Computed values

Task: estimate the AMSET without the carriers' screening of phonons (r2SCAN's bands fitted to HSE06's, with spin-orbit coupling) result for SrSc$_{2}$S$_{4}$ (Pnma).
Answer: AMSET-calculated hole mobility μ$_{h}$ at 300 K 32 cm² V⁻¹ s⁻¹, (S²σ)_max for hole doping (AMSET, T = 300 K) 2.2 μW/(cm K²), p-type Seebeck coefficient S (10¹⁹ cm⁻³, 300 K, AMSET) 244 uV/K, maximum p-type thermoelectric figure of merit at 300 K (assumed κ$_{L}$) 0.06, hole drift mobility along the second-best axis at T = 300 K from AMSET 17 cm² V⁻¹ s⁻¹ and hole POP scattering rate at 300 K (undoped crystal) 72.8 per ps

Task: estimate the AMSET without the carriers' screening of phonons (r2SCAN's bands fitted to HSE06's, with spin-orbit coupling) result for alpha-KNO$_{3}$ (temperature: 300, bands: hse06, carriers: holes, doping: 19).
Answer: AMSET-calculated hole mobility μ$_{h}$ at 300 K 0.0 cm² V⁻¹ s⁻¹, hole drift mobility along the second-best axis at T = 300 K from AMSET 0.0 cm² V⁻¹ s⁻¹, fraction of hole scattering due to polar phonons in the pure crystal at 300 K 98 %, hole POP scattering rate at 300 K (undoped crystal) 1024.2 per ps, AMSET-calculated mobility at 300 K for a hole concentration of 10¹⁹ cm⁻³ 0.0 cm² V⁻¹ s⁻¹ and AMSET electrical conductivity at 300 K for a hole concentration of 10¹⁹ cm⁻³ 0.00 S/cm

Q: What does AMSET without the carriers' screening of phonons (r2SCAN's bands fitted to HSE06's, with spin-orbit coupling) give for AgMg$_{2}$InTe$_{4}$ (I$\bar{4}$2m)?
A: The AMSET-calculated hole mobility μ$_{h}$ at 300 K is 45 cm² V⁻¹ s⁻¹, the (S²σ)_max for hole doping (AMSET, T = 300 K) is 7.9 μW/(cm K²), the p-type Seebeck coefficient S (10¹⁹ cm⁻³, 300 K, AMSET) is 307 uV/K, the maximum p-type thermoelectric figure of merit at 300 K (assumed κ$_{L}$) is 0.20, the hole drift mobility along the second-best axis at T = 300 K from AMSET is 46 cm² V⁻¹ s⁻¹ and the hole POP scattering rate at 300 K (undoped crystal) is 52.2 per ps.

Q: What does AMSET without the carriers' screening of phonons (r2SCAN's bands fitted to HSE06's, with spin-orbit coupling) give for ilmenite-type CuVO$_{3}$ (R$\bar{3}$)?
A: The AMSET-calculated hole mobility μ$_{h}$ at 300 K is 3 cm² V⁻¹ s⁻¹, the (S²σ)_max for hole doping (AMSET, T = 300 K) is 10.4 μW/(cm K²), the p-type Seebeck coefficient S (10¹⁹ cm⁻³, 300 K, AMSET) is 563 uV/K, the maximum p-type thermoelectric figure of merit at 300 K (assumed κ$_{L}$) is 0.28, the hole drift mobility along the second-best axis at T = 300 K from AMSET is 4 cm² V⁻¹ s⁻¹ and the hole POP scattering rate at 300 K (undoped crystal) is 84.4 per ps.

Q: What does AMSET without the carriers' screening of phonons (r2SCAN's bands fitted to HSE06's, with spin-orbit coupling) give for CdBeSe2 (I-42d) (temperature: 300, bands: hse06, carriers: holes, doping: 19)?
A: The AMSET-calculated hole mobility μ$_{h}$ at 300 K is 35 cm² V⁻¹ s⁻¹, the hole drift mobility along the second-best axis at T = 300 K from AMSET is 31 cm² V⁻¹ s⁻¹, the fraction of hole scattering due to polar phonons in the pure crystal at 300 K is 97 %, the hole POP scattering rate at 300 K (undoped crystal) is 73.5 per ps, the AMSET-calculated mobility at 300 K for a hole concentration of 10¹⁹ cm⁻³ is 22 cm² V⁻¹ s⁻¹ and the AMSET electrical conductivity at 300 K for a hole concentration of 10¹⁹ cm⁻³ is 36 S/cm.

Q: What does AMSET without the carriers' screening of phonons (r2SCAN's bands fitted to HSE06's, with spin-orbit coupling) give for AgIn$_{3}$P$_{2}$Te$_{2}$ (P$\bar{4}$m2)?
A: The AMSET-calculated hole mobility μ$_{h}$ at 300 K is 282 cm² V⁻¹ s⁻¹, the (S²σ)_max for hole doping (AMSET, T = 300 K) is 5.1 μW/(cm K²), the p-type Seebeck coefficient S (10¹⁹ cm⁻³, 300 K, AMSET) is 172 uV/K, the maximum p-type thermoelectric figure of merit at 300 K (assumed κ$_{L}$) is 0.12, the hole drift mobility along the second-best axis at T = 300 K from AMSET is 369 cm² V⁻¹ s⁻¹ and the hole POP scattering rate at 300 K (undoped crystal) is 16.7 per ps.

Q: What does AMSET without the carriers' screening of phonons (r2SCAN's bands fitted to HSE06's, with spin-orbit coupling) give for olivine-type Mg$_{2}$GeS$_{4}$?
A: The AMSET-calculated hole mobility μ$_{h}$ at 300 K is 10 cm² V⁻¹ s⁻¹, the (S²σ)_max for hole doping (AMSET, T = 300 K) is 3.6 μW/(cm K²), the p-type Seebeck coefficient S (10¹⁹ cm⁻³, 300 K, AMSET) is 376 uV/K, the maximum p-type thermoelectric figure of merit at 300 K (assumed κ$_{L}$) is 0.10, the hole drift mobility along the second-best axis at T = 300 K from AMSET is 10 cm² V⁻¹ s⁻¹ and the hole POP scattering rate at 300 K (undoped crystal) is 109.9 per ps.

Q: What does AMSET (r2SCAN's bands fitted to HSE06's, with spin-orbit coupling) give for BaSe$_{2}$S (P2$_{1}$) (temperature: 300, bands: hse06, carriers: holes, doping: 19)?
A: The AMSET-calculated hole mobility μ$_{h}$ at 300 K is 4.4 cm² V⁻¹ s⁻¹, the hole drift mobility along the second-best axis at T = 300 K from AMSET is 3 cm² V⁻¹ s⁻¹, the fraction of hole scattering due to polar phonons in the pure crystal at 300 K is 95 %, the hole POP scattering rate at 300 K (undoped crystal) is 252.3 per ps, the AMSET-calculated mobility at 300 K for a hole concentration of 10¹⁹ cm⁻³ is 7 cm² V⁻¹ s⁻¹ and the AMSET electrical conductivity at 300 K for a hole concentration of 10¹⁹ cm⁻³ is 11 S/cm.

Task: estimate the AMSET without the carriers' screening of phonons (r2SCAN's bands fitted to HSE06's, with spin-orbit coupling) result for CdAlSbS (Pmn21) (temperature: 300, bands: hse06, carriers: holes, doping: 19).
Answer: AMSET-calculated hole mobility μ$_{h}$ at 300 K 132 cm² V⁻¹ s⁻¹, hole drift mobility along the second-best axis at T = 300 K from AMSET 66 cm² V⁻¹ s⁻¹, fraction of hole scattering due to polar phonons in the pure crystal at 300 K 87 %, hole POP scattering rate at 300 K (undoped crystal) 35.7 per ps, AMSET-calculated mobility at 300 K for a hole concentration of 10¹⁹ cm⁻³ 68 cm² V⁻¹ s⁻¹ and AMSET electrical conductivity at 300 K for a hole concentration of 10¹⁹ cm⁻³ 110 S/cm

Task: estimate the AMSET without the carriers' screening of phonons (r2SCAN's bands fitted to HSE06's, with spin-orbit coupling) result for SrCu$_{2}$O$_{2}$ (I4$_{1}$/amd).
Answer: AMSET-calculated hole mobility μ$_{h}$ at 300 K 3 cm² V⁻¹ s⁻¹, (S²σ)_max for hole doping (AMSET, T = 300 K) 1.9 μW/(cm K²), p-type Seebeck coefficient S (10¹⁹ cm⁻³, 300 K, AMSET) 425 uV/K, maximum p-type thermoelectric figure of merit at 300 K (assumed κ$_{L}$) 0.05, hole drift mobility along the second-best axis at T = 300 K from AMSET 4 cm² V⁻¹ s⁻¹ and hole POP scattering rate at 300 K (undoped crystal) 250.3 per ps
As measured, it has a hole mobility of 0.46 cm²/(V s) (p-type, activated transport).

Task: estimate the AMSET without the carriers' screening of phonons (r2SCAN's bands fitted to HSE06's, with spin-orbit coupling) result for ordered Mg$_{0.5}$Zn$_{0.5}$S (P$\bar{4}$m2).
Answer: AMSET-calculated hole mobility μ$_{h}$ at 300 K 16 cm² V⁻¹ s⁻¹, (S²σ)_max for hole doping (AMSET, T = 300 K) 7.3 μW/(cm K²), p-type Seebeck coefficient S (10¹⁹ cm⁻³, 300 K, AMSET) 387 uV/K, maximum p-type thermoelectric figure of merit at 300 K (assumed κ$_{L}$) 0.16, hole drift mobility along the second-best axis at T = 300 K from AMSET 17 cm² V⁻¹ s⁻¹ and hole POP scattering rate at 300 K (undoped crystal) 72.4 per ps

Q: What does AMSET without the carriers' screening of phonons (r2SCAN's bands fitted to HSE06's, with spin-orbit coupling) give for SrBiO3 (P21/c) (temperature: 300, bands: hse06, carriers: holes, doping: 19)?
A: The AMSET-calculated hole mobility μ$_{h}$ at 300 K is 22 cm² V⁻¹ s⁻¹, the hole drift mobility along the second-best axis at T = 300 K from AMSET is 30 cm² V⁻¹ s⁻¹, the fraction of hole scattering due to polar phonons in the pure crystal at 300 K is 94 %, the hole POP scattering rate at 300 K (undoped crystal) is 89.1 per ps, the AMSET-calculated mobility at 300 K for a hole concentration of 10¹⁹ cm⁻³ is 18 cm² V⁻¹ s⁻¹ and the AMSET electrical conductivity at 300 K for a hole concentration of 10¹⁹ cm⁻³ is 29 S/cm.